Calculated properties

## 1,3-cyclohexadiene adsorbed on Ru(0001) precovered with 7.9 CO per nm², 1.02 nm² cell, chd: 1,3-cyclohexadiene
RPBE//rev-vdW-DF2 results
remark: the same calculation in rev-vdW-DF2 missed its lab check on clean surfaces
ΔE_ads (negative for stable adsorption): 1.46 eV
change in adsorption energy relative to the clean surface (positive = weaker binding): 2.18 eV

## V_In–3H complex near the interface of a-HfO₂ on a-In₂O₃, 3.0 Å into the amorphous In2O3 from interface 1
DFT-r2SCAN results
remark: one site in one model; includes a wider rearrangement of the stack; not checked against measurements
binding energy (positive if bound) relative to 3 separate atoms of interstitial H 4.9 Å into the amorphous In₂O₃, Fermi level at mid-gap of amorphous In₂O₃: -0.45 eV
binding energy, positive = bound, referenced to 3 separate H interstitial atoms 4.9 Å into the amorphous In₂O₃, at EF = EC(a-In₂O₃): 0.90 eV

## α-cristobalite SiO2(101) with 4.9 single silanols per nm², band of the O-H stretch of hydrogen-bonded OH bonded to Si (the higher in wavenumber of 2 such; one mode per cell) at the reacting site after the step Hf-O-H* + AlMe3 → Hf-O-AlMe2* + CH4 (earlier: HfCl4 binds at O-H and loses Cl as HCl, then H2O replaces the grafted group's Cl with OH, releasing HCl (three times)), 1.6 nm² cell
DFT-PBEsol results
remark: not checked against measurements; the product may have lower forms
infrared intensity I⊥ (per cell, field perpendicular to the surface plane): 130 km/mol

## ZrN (Fm3̄m), under a constant hydrostatic pressure of 4 GPa
DFT-r2SCAN results
lattice parameter a: 4.564 Å
measured: ZrN (NaCl type, Fm-3m) at ambient pressure: a = 4.585 Å (single crystal, neutron diffraction)

## monoclinic Ga₂O₃, Li-Al pair (Li_Ga–Al_Ga), charge -1, spin 1/2, on the Ga site with 4 O at a mean 1.84 Å and the Ga site with 6 O at a mean 2.00 Å, about C1 symmetry, nucleus: Ga with 6 O at 1.84 to 2.15 Å, 4.28 Å from the atom with the most spin
PBEsol on HSE06 geometries results
CQ(⁶⁹Ga): -25.8 MHz
spin-up minus spin-down electron count in the atom's Voronoi cell: 0.000 electrons

## a-InGaO (In:Ga = 1:2), Ga atom (bonded to 4 O; 3.16 Å from the defect) at an O vacancy (charge +2; the missing O was bonded to 1 In and 3 Ga; nearest metals Ga at 1.8 Å, Ga at 2.3 Å, In at 2.8 Å, Ga at 3.2 Å and Ga at 3.5 Å)
HSE06 on r2SCAN geometries results
remark: such values missed their lab check; a learned potential made the glass
⁷¹Ga NMR quadrupolar coupling parameter C_Q: 22.7 MHz

## GaN, Ca-Al pair (Ca_Ga–Al_Ga), charge 0, spin 1/2, about C1 symmetry, nucleus: N with 3 Ga at 1.96 to 1.98 Å and 1 Ca at 2.26 Å, with the most spin
DFT-HSE06 results
isotropic ¹⁴N hfcc: 28.0 MHz
¹⁴N anisotropic hyperfine constant b (A∥ = a + 2b): 36.0 MHz
¹⁴N quadrupole coupling constant e²qQ/h: 3.99 MHz
electric field gradient asymmetry parameter: 0.02
spin-up minus spin-down electron count in the atom's Voronoi cell: 0.765 electrons
s contribution to the site's PAW-sphere spin magnetisation: 0.020 electrons

## WSi₂, (4 3 1̄) surface plane, C11b structure, unreconstructed, vicinal to (110), second lowest-energy edge termination in PBEsol at midway chemical potentials, whose least coordinated atom is Si with 5 neighbours, with 1 more Si atom per period than the crystal and its terraces would have
RPBE on rescaled PBEsol geometries results
remark: not checked against measurements
work function φ: 4.48 eV

## IrAl (Pm3̄m), Ir-site Sn (Sn_Ir)
DFT-r2SCAN results
remark: not checked against measurements; the ideal crystal is unstable in this method; may not be converged with the cell's size
defect formation energy of dissolved Sn, chemical potentials fixed by bulk Sn and bulk Ir: 5.02 eV

## gas-phase insertion MoH2(EtCp)2 + SiF2 → MoH(SiHF2)(EtCp)2
transition-state theory with Eckart tunneling on PBE0-D3(BJ)//ωB97X-D3(BJ) results
remark: the same calculation in ωB97M-V missed its lab check on rates; part of the path wasn't followed, so the barrier may be higher; may be far slower at low pressure
log10 k_HPL at 100 °C (k in cm³/molecule/s): -16.5
log10 k_HPL at 200 °C (k in cm³/molecule/s): -16.2
log10 k_HPL at 300 °C (k in cm³/molecule/s): -16.0
log10 k_HPL at 400 °C (k in cm³/molecule/s): -15.8

## interstitial W in phosphosilicate glass, one P to every eight Si, mean over cells' lowest sites
PBEsol on r2SCAN geometries results
remark: not checked against measurements; the glass is a bond-switching model; this method may prefer other sites
(3+/2+) CTL above the VBM: 0.11 eV

## one zinc atom incorporated on the zirconium sublattice of ZrSi₂ at 1.1 Å below the silicon-terminated (021) face, axes c < a < b, Zn relaxes off the site
r2SCAN+rVV10 on rescaled rev-vdW-DF2 geometries results
remark: the same calculation in rev-vdW-DF2 missed its lab check on pure metals
reaction energy ΔE for host + Zn(s) → Zn-substituted host + Zr(s): 3.18 eV
segregation energy relative to the equivalent site 4.6 Å below the surface (negative if this site is favored): -1.08 eV

## one Ne atom on free-standing graphene with a trivacancy, at the transition state for passing through
r2SCAN+rVV10 results
perpendicular distance to the sheet mid-plane: 0.16 Å
lateral distance from the defect center: 0.10 Å
Bader effective charge of Ne: -0.04 e
minimum Ne(guest)–C(sheet) distance: 1.97 Å
pore expansion (mean in-plane displacement of the nearest atoms away from the guest): 0.15 Å
maximum atomic displacement in the sheet: 0.71 Å

## F-covered Si(111) at 10.4 F atoms/nm², starting from the clean (2×2) reconstruction with adatoms and rest atoms, removal of one surface atom as SiF4(g), 1.53 nm² cell
r2SCAN+rVV10 results
remark: not checked against measurements; a rebuilt layer, which a real surface needn't reach; an upper bound
energy of removal at the most favourable site found, using surface ligands where any are needed: 1.93 eV

## reaction Co(iPr-dad)2(g) + 8 SiH2Cl2(g) → CoSi2(s) + 6 SiCl2(g) + 6 C2H2(g) + 4 HCN(g) + 14 H2(g) + 4 HCl(g), iPr-dad: 1,4-diisopropyl-1,4-diazabutadiene
RPBE//rev-vdW-DF2 results
remark: this method missed its lab check, putting depositions too far uphill
ΔEel for the reaction: 30.04 eV
ΔrG at 200 °C, pi = 1 bar for every gas: 9.77 eV
ΔrG at 300 °C, pi = 1 bar for every gas: 6.21 eV
ΔrG at 400 °C, pi = 1 bar for every gas: 2.63 eV

## amorphous In-Ga-Zn oxide (In:Ga:Zn = 2:1:2), O atom (bonded to 1 In and 2 Zn; 1.67 Å from the defect) at interstitial H (charge +1; as a hydroxyl; nearest metals Zn at 2.5 Å, Ga at 2.5 Å, Zn at 2.5 Å, In at 2.7 Å and In at 2.7 Å)
DFT-r2SCAN results
remark: not checked against measurements; a learned potential made the glass; includes a lasting rearrangement of the glass; without the cell's charged background, about 0.2 eV higher per unit of positive charge; with the core hole its sign may differ
initial-state O 1s core-level shift (CLS) from the mean O binding energy in the defect-free film: -0.68 eV
O 1s BE shift (initial state only, same atom, defective minus pristine): 0.09 eV